Compound  Symmetry  Case  Functional  Remark  Result  expt.
ordered Cs0.5K0.5O  C2/c  Ba substituting for K, 1 in 8  r2SCAN+D3(BJ)  doubtful  net spin magnetisation per cell 0.111 Bohr magnetons; largest atomic spin magnetic moment 0.002 Bohr magnetons  -
SiSe2  P21/c  -  r2SCAN+D3(BJ)  -  E_f -0.5 eV atom⁻¹  SiSe2 (phase not stated): formation enthalpy = -177.6 kJ/mol (single crystal, 298.15 K, fluorine combustion calorimetry)
Ti2Os3RuSi2  Pn-3m  -  HSE  -  calculated bandgap energy 0.8 eV  -
Li4Ba3Bi4  C2/m  neutral native Ba interstitial, 33-atom cell, from the pure elements  HSE  doubtful: it includes the strain energy of another functional's geometry  formation energy 0.7 eV  -
SnPt3S4Se4  Cm  -  HSE12+SOC  -  calculated Eg (direct) 1.136 eV  -
InGa3PAs3  P1  -  r2SCAN+D3(BJ)-ATM  -  E_f -0.4 eV atom⁻¹  -
Mg5BeNiO8  Immm  -  GGA-PBEsol  -  calculated bandgap energy 1.4 eV  -
PdAu3Cu2In3  P-62m  -  HSE  -  average DOS within approximately ±0.4 eV of the Fermi level 0.293 states/eV per atom  -
MoPd8  I4/mmm  (110) surface, 17.4 Å film  MEAM (force field)  -  surface energy 1.6 J m⁻²  -
NaAlSe2  I-42d  -  LDA  -  hole effective mass (harmonic mean over directions) 0.519 m₀  -
BaAl4S7  Pmn21  As substituting for S (site 3 of 4), 1 in 14  HLE17  -  net spin magnetisation per cell 1 Bohr magnetons; largest atomic spin magnetic moment 0.418 Bohr magnetons  -
KNaTl2O2  Cm  -  GGA-PBEsol  -  volume per atom 22 Å3/atom  -
BaAgSi  Immm  (100)-oriented surface, 4.5 Å film  GGA-PBEsol  doubtful  average DOS within approximately ±0.2 eV of the Fermi level 0.561 states/eV per atom  -
Ru3IrCo3  P3m1  -  GGA-PBEsol  -  average DOS within approximately ±0.4 eV of the Fermi level 1.070 states/eV per atom; spin polarisation of the electronic states near the Fermi level -10.11 %; Hill shear modulus 157.9 GPa; polycrystalline Young's modulus (Hill) 402.1 GPa; elastic stiffness c11 544.8 GPa; elastic stiffness c12 192.9 GPa  -
Al5N3O3  Pmm2  neutral native O interstitial, 44-atom cell  DD-r2SCANH  -  calculated largest spacing between adjacent energy levels near the Fermi level 6.546 eV; calculated E_LUMO − E_HOMO 6.546 eV  -
Cs2IrFCl5  I4mm  neutral F interstitial, 36-atom cell, from the pure elements  BEEF-vdW  doubtful: it includes the strain energy of another functional's geometry  formation energy -0.6 eV  -
ordered ZrS1.5Se0.5  Pmn21  atomically thin sheet, 1 layer  HSEsol  -  conduction band minimum below the vacuum level 5.2 eV  -
Ti2Sn  P63/mmc  Sb substituting for Sn, 6.25% Sb  GGA-PBEsol  -  average DOS within approximately ±0.4 eV of the Fermi level 0.931 states/eV per atom  -
CaMn2SnO6  R3  Ga substituting for Sn, 1 in 4  r²SCAN  -  unit-cell parameter a 5.239 angstrom; unit cell dimension c 14.08 angstrom; ⟨dNN⟩ (dopant site, 6-fold coordination) 2.029 angstrom; relative change in volume per atom -2.860 %  -
2H-SiC  P63mc  Pd substituting for Si, 1 in 24  HSE  -  calculated largest spacing between adjacent energy levels near the Fermi level 1.173 eV; calculated E_LUMO − E_HOMO 1.145 eV; net spin magnetisation per cell 2 Bohr magnetons; largest atomic spin magnetic moment 0.442 Bohr magnetons  undoped SiC (2H, P63mc): band gap = 3.3 eV (indirect)
KRuPb2O6  P21/c  (010)-oriented surface, 9.4 Å film  GGA-PBEsol  -  magnetization M 0.1 Bohr magnetons per atom  -
zeta′-Au5Sn  -  Ir substituting for Au (next to 10 Au and 2 Sn), 1 in 20  HSE12s  doubtful  average DOS within approximately ±0.4 eV of the Fermi level 0.293 states/eV per atom  -
RuIrCo3  -  (010) slab, about 7 Å thick (on the ordered crystal's own axes), with Ni for the outermost Co  GGA-PBEsol  -  average DOS within approximately ±0.2 eV of the Fermi level 1.534 states/eV per atom; spin polarisation of the electronic states near the Fermi level -9.66 %; largest atomic spin magnetic moment 0.977 Bohr magnetons  -
Ba2GeNAs  P21/m  (010)-oriented surface, 8.4 Å film  LDA  -  conduction band minimum below the vacuum level 2.4 eV  -